Computed values

Calculations on trigonal titanium disulfide (TiS2) (P-3m1) (at the lattice parameters of SnS2) with DFT (LDA) (remark: without LO-TO splitting) yield a maximum zone-center phonon frequency (no LO-TO splitting) of 282 cm-1.